Formula, Space group, System, Functional, Remark, Result
normal spinel Al2MgO4, -, barium replacing aluminum, HSE06, a lower state may be missing; a further charge may be stable; not checked against measurements, most positive thermodynamically stable charge state 2 e; lowest stable charge state -1 e
AlGaSb2, P-4m2, "nitrogen replacing antimony, ordered alloy", DD-RSH-CAM, -, most positive thermodynamically stable charge state 0.00 e
alpha-quartz SiO2, -, silver replacing silicon, r2SCAN with HSE06 band edges, a further charge may be stable; the carriers may be the host's own; a charge may not be stable, most positive thermodynamically stable charge state 3 e
MgZn7Se8, F-43m, "Nb on Mg's site, an ordered alloy", HSE06, a charge may not be stable, most positive thermodynamically stable charge state 3 e